DFT results

Crystal & Symmetry & System & Functional & Remark & Result \\
\hline
tetragonal NbO2 (niobium dioxide) & #141 & - & PBE & - & density of states N(E) averaged over approximately EF ± 0.2 eV 0.242 states/eV per atom \\
rhombohedral Au1 In2 & #160 & - & PW91 & - & density of states N(E) averaged over approximately EF ± 0.2 eV 0.437 states/eV per atom; average Fermi velocity 10.59 10⁵ m/s \\
PdNiSi4 & R-3m & - & LDA & - & density of states N(E) averaged over approximately EF ± 0.2 eV 0.337 states/eV per atom \\
cubic Te (tellurium) & #221 & -3% uniaxial strain along [110] & WC+SOC & - & density of states N(E) averaged over approximately EF ± 0.2 eV 0.579 states/eV per atom; average Fermi velocity 14.16 10⁵ m/s \\
HfAuGa & P-6m2 & +1.5% biaxial strain in the (0001) plane & revPBE & - & density of states N(E) averaged over approximately EF ± 0.2 eV 0.478 states/eV per atom \\
rhombohedral C4 Nb1 Zr3 & #166 & +2% biaxial strain in the (0001) plane, other dimensions held & WC & - & density of states N(E) averaged over approximately EF ± 0.2 eV 0.282 states/eV per atom \\
orthorhombic Pt3 Sb1 Sn1 Zn3 & #25 & +1.5% biaxial strain in the (100) plane & LDA & - & density of states N(E) averaged over approximately EF ± 0.2 eV 0.287 states/eV per atom \\
η2-AlCu & #12 & +1.2% biaxial strain in the (001) plane & LDA & - & density of states N(E) averaged over approximately EF ± 0.2 eV 0.205 states/eV per atom; strain energy Es 3.221 meV/atom; average of the two in-plane principal stresses (tension taken as positive) 3.203 GPa \\
Ca2Cd6SiGe & P4mm & - & PBE & doubtful & density of states N(E) averaged over approximately EF ± 0.2 eV 0.354 states/eV per atom \\
rhombohedral Re1 S1 Te1 & #160 & - & PBE+D3(BJ) & - & density of states N(E) averaged over approximately EF ± 0.2 eV 0.751 states/eV per atom; average Fermi velocity 3.188 10⁵ m/s \\
rhombohedral C1 Hf1 N1 Ta1 & #160 & - & PBE & - & density of states N(E) averaged over approximately EF ± 0.2 eV 0.293 states/eV per atom; average Fermi velocity 7.679 10⁵ m/s \\
MnP-type palladium monogermanide & #62 & +2% biaxial strain in the (010) plane & optB88-vdW & - & density of states N(E) averaged over approximately EF ± 0.2 eV 0.299 states/eV per atom \\